InAlPSb in P222<sub>1</sub>, No. 17 by DFT-PBEsol (remark: without LO-TO splitting) => maximum zone-center phonon frequency (no LO-TO splitting) 369 cm⁻¹
Pb4Si3C in P3m1 by DFT-PBEsol => formation enthalpy 0.79 eV/atom
Au<sub>2</sub>SbAsS<sub>4</sub> in P1, No. 1, (010) in-plane biaxial strain of -2% by DFT-PBEsol => softest optical mode frequency at q = 0 (negative if unstable) 37.28 cm⁻¹
cinnabar HgTe, ε<sub>biax</sub> = +2% in the (11-20) plane, all other strains zero by DFT-HSE06 => softest optical mode frequency at q = 0 (negative if unstable) 16.35 cm⁻¹
Pb4SnS5 in I4/mmm by HSEsol => average volume per atom 25.3 Å³ per atom
BiIn<sub>2</sub>SbTe<sub>6</sub> in Cm, No. 8 by r2SCAN+rVV10 (remark: doubtful: it includes the strain energy of another functional's geometry) => formation enthalpy -0.28 eV/atom
Al3N2As in P3m1 by DFT-HSE06 => softest optical mode frequency at q = 0 (negative if unstable) 95.81 cm⁻¹
BaSrPtGe in R3m, No. 160 by DFT (LDA) => formation enthalpy -0.70 eV/atom
Hf<sub>3</sub>TiPb<sub>2</sub> in Fmm2, No. 42 by WC => density of states within about 0.2 eV of the Fermi energy 0.465 states/eV per atom
CdHg<sub>3</sub>ZnTe<sub>5</sub> in R3m, No. 160 by HISS+SOC => calculated band-gap energy 0.35 eV
Y<sub>2</sub>PtAl in Amm2, No. 38 by PET-MAD-S 1.6 (machine-learned potential) => compression modulus 75 GPa
CdZn<sub>3</sub>S<sub>3</sub>Te in Cm, No. 8 by DFT-r2SCAN => average volume per atom 23.1 Å³ per atom